{"formula": "palladium indium selenide Pd₅InSe", "sg": "P4/mmm", "xc": "PBEsol+DMFT", "maximum dynamically screened moment of a d shell in the paramagnetic state [μB]": 0.033, "largest unscreened (instantaneous) d-shell local moment [μB]": 0.722, "quasi-particle mass in units of the bare band mass": 1.059}
{"formula": "VPt3", "sg": "P63/mmc", "case": "Au substituting for Pt, 1 in 18", "xc": "PBEsol+DMFT", "maximum dynamically screened moment of a d shell in the paramagnetic state [μB]": 0.744, "largest unscreened (instantaneous) d-shell local moment [μB]": 2.005}
{"formula": "L12 Fe3Pt", "sg": "Pm-3m", "xc": "PBEsol+DMFT", "maximum dynamically screened moment of a d shell in the paramagnetic state [μB]": 2.265, "largest unscreened (instantaneous) d-shell local moment [μB]": 2.638}
{"formula": "nickel vanadium oxide NiVO₄", "sg": "C2/c", "case": "neutral Va_O center (3-fold site), 36-atom cell", "xc": "PBEsol+DMFT", "maximum dynamically screened moment of a d shell in the paramagnetic state [μB]": 1.649, "largest unscreened (instantaneous) d-shell local moment [μB]": 1.770}
{"formula": "palladium silver fluoride PdAgF₄", "sg": "P2₁/c", "case": "neutral Pd_Ag center, 24-atom cell", "xc": "PBEsol+DMFT", "maximum dynamically screened moment of a d shell in the paramagnetic state [μB]": 1.840, "largest unscreened (instantaneous) d-shell local moment [μB]": 1.883}
{"formula": "TaFe₄Zn intermetallic", "sg": "F4̄3m", "xc": "PBEsol+DMFT", "maximum dynamically screened moment of a d shell in the paramagnetic state [μB]": 0.990, "largest unscreened (instantaneous) d-shell local moment [μB]": 1.996}
{"formula": "MnFe₆Pt₂Ni intermetallic", "sg": "P4mm", "case": "Co_Fe center (next to 8 Fe and 4 Ni), 16.7% Co", "xc": "PBEsol+DMFT", "maximum dynamically screened moment of a d shell in the paramagnetic state [μB]": 2.488, "largest unscreened (instantaneous) d-shell local moment [μB]": 2.750}
{"formula": "CrPt6Ga", "sg": "P4/mmm", "xc": "PBEsol+DMFT", "maximum dynamically screened moment of a d shell in the paramagnetic state [μB]": 3.509, "largest unscreened (instantaneous) d-shell local moment [μB]": 3.760}
{"formula": "V₅S₈ (pentavanadium octasulfide)", "sg": "C2/m", "xc": "PBEsol+DMFT", "maximum dynamically screened moment of a d shell in the paramagnetic state [μB]": 1.881, "largest unscreened (instantaneous) d-shell local moment [μB]": 2.356}
{"formula": "Mn3Fe4", "sg": "I4/mmm", "case": "(001) surface, 9.8 Å film", "xc": "PBEsol+DMFT", "maximum dynamically screened moment of a d shell in the paramagnetic state [μB]": 3.907, "largest unscreened (instantaneous) d-shell local moment [μB]": 3.997}
{"formula": "Ti₂Sn intermetallic", "sg": "I4/mmm", "xc": "PBEsol+DMFT", "maximum dynamically screened moment of a d shell in the paramagnetic state [μB]": 0.167, "largest unscreened (instantaneous) d-shell local moment [μB]": 1.683, "quasi-particle mass in units of the bare band mass": 1.226}
{"formula": "Y₃Ni₂AuIn₃ intermetallic", "sg": "P6̄2m", "xc": "PBEsol+DMFT", "maximum dynamically screened moment of a d shell in the paramagnetic state [μB]": 0.050, "largest unscreened (instantaneous) d-shell local moment [μB]": 1.008, "quasi-particle mass in units of the bare band mass": 1.094}